BEEF-vdW predicts that the (100) surface plane of Pt3Cu4 in I4/mmm (6.8 Å film) has a work function of 4.95 eV.
PBEsol gives Pt substituting for Rh (9-fold site) in Rh2Al5 in P63/mmc (1 in 8) a near-Fermi-level density of states (DOS, window half-width ≈ 0.4 eV) of 0.225 states/eV per atom.
r2SCAN gives the (111) surface plane of Mg6Ga2N in Fm-3m (14.9 Å film) a mean NN distance of 2.319 Å, a film thickness t from the outermost nuclear positions of 12.59 Å and a shortest interatomic distance of 2.115 Å.
AM05 gives YTaN2O in Pmc21 (remark: doubtful: it includes the strain energy of another functional's geometry) a ΔE_f of -2.13 eV/atom.
HSE06 gives C(P) (site 4 of 8) in Ta3Nb5P8 in Cm (1 in 16) a near-Fermi-level density of states (DOS, window half-width ≈ 0.4 eV) of 0.184 states/eV per atom.
LDA gives the (100) surface of SrAg3Ga in I4mm (9.4 Å film) (remark: doubtful) a near-Fermi-level density of states (DOS, window half-width ≈ 0.2 eV) of 0.392 states/eV per atom.
r2SCAN gives neutral V(Mg) in Ca4Mg3H14 in P31m (63-atom cell) a mean outward displacement of first-shell atoms from the defect site of -0.249 Å and a maximum displacement of a host atom from its unrelaxed position of 1.312 Å.
LDA predicts that Pb(Na) in Rb2Na2ThO4 in C2/m (1 in 6) (remark: doubtful: it includes the strain energy of another functional's geometry) has a substitution energy of 1.59 eV.
PBEsol gives the (0001) surface plane of BiAs3 in R-3m (7.3 Å film) (remark: doubtful) a near-Fermi-level density of states (DOS, window half-width ≈ 0.2 eV) of 0.200 states/eV per atom.
SevenNet-0 (machine-learned potential) predicts that the (001) surface plane of Nb2Mo in I4/mmm (14.6 Å film) has a surface energy γ of 2.76 J m⁻².
LDA predicts that Rb2CaZn2Se4 in C2/m (remark: doubtful) has a hole effective mass m_h* harmonically averaged over directions of 0.686 m_e.
r2SCAN predicts that neutral Ta(Mo) in TiTaMo2Co12 in P-6m2 (48-atom cell, from the pure elements) has a defect formation energy of -0.79 eV.
r2SCAN predicts that the (110) surface plane of Mg5La2Y in I4/mmm (5.2 Å film) has a near-Fermi-level density of states (DOS, window half-width ≈ 0.2 eV) of 0.762 states/eV per atom.
MACE-MPA-0 (machine-learned potential) gives Ti6MoCo5 in Immm a min. optical phonon freq. at Γ (imag. as negative) of 111.8 cm^-1.
r2SCAN+SOC gives Hf(Ca) in CaY2InN in P4/mmm (25% Hf) a near-Fermi-level density of states (DOS, window half-width ≈ 0.4 eV) of 0.310 states/eV per atom.
r2SCAN predicts that the (101) surface plane of MgLa2P2 in P4/mbm (10.6 Å film) has a surface energy γ of 1.43 J m⁻².